Simulation summary

optB88-vdW//rev-vdW-DF2 gives CHOH adsorbed on F-precovered Mo(110) with 10.7 F atoms per nm² (1.12 nm² surface supercell) (remark: the same calculation in rev-vdW-DF2 missed its lab check on clean surfaces; the layer rearranges into a higher form than its reference, and a lower one may exist; the layer has a lower arrangement that the search missed) a formation energy (against CH4(g), H2O(g) and H2(g)) of 1.06 eV.